DFT results

r²SCAN+rVV10 with HSE06 band edges run on film of cubic ZrN(100) on rhombohedral B(01-12) (remark: this method failed a lab check: a barrier's change between two metals on one substrate) finished: Schottky barrier to the conduction band = 1.86 eV, Schottky barrier to the valence band = 0.193 eV
r²SCAN+rVV10 with HSE06 band edges run on film of CuAu-I-type MnPt(001) on cubic InP(100), fit 2 (remark: this method failed a lab check: a barrier's change between two metals on one substrate) finished: Schottky barrier to the conduction band = 0.590 eV, Schottky barrier to the valence band = 0.792 eV
r²SCAN+rVV10 with HSE06 band edges run on film of 3C-Ag(110) on trigonal MgI2(0001) (remark: this method failed a lab check: a barrier's change between two metals on one substrate) finished: Schottky barrier to the conduction band = 0.775 eV, Schottky barrier to the valence band = 3.36 eV
r²SCAN+rVV10 with HSE06 band edges run on monolayer α-In2Se3 (tetrahedral In down) supported on W(110) (remark: the sheet didn't stay whole; this method failed a lab check: a barrier's change between two contacts, against spectra) finished: Schottky barrier to the conduction band = 0.502 eV, Schottky barrier to the valence band = 1.04 eV
r²SCAN+rVV10 with HSE06 band edges run on film of hexagonal Pt2Si3(10-10) on orthorhombic CdP2(100) (remark: this method failed a lab check: a barrier's change between two metals on one substrate) finished: Schottky barrier to the conduction band = 0.911 eV, Schottky barrier to the valence band = 1.21 eV
r²SCAN+rVV10 with HSE06 band edges run on film of face-centered cubic Pd(111) on tetragonal SnO2(110), fit 3 (remark: this method failed a lab check: a barrier's change between two metals on one substrate) finished: Schottky barrier to the conduction band = 0.213 eV, Schottky barrier to the valence band = 2.64 eV
r²SCAN+rVV10 with HSE06 band edges run on film of hexagonal HfB2(10-11) on hexagonal WSe2(0001) (remark: this method failed a lab check: a barrier's change between two metals on one substrate) finished: Schottky barrier to the conduction band = 0.470 eV, Schottky barrier to the valence band = 0.946 eV
r²SCAN+rVV10 with HSE06 band edges run on film of tetragonal Mo5Si3(101) on hexagonal AlN(11-20) (remark: this method failed a lab check: a barrier's change between two metals on one substrate) finished: Schottky barrier to the conduction band = 2.56 eV, Schottky barrier to the valence band = 3.08 eV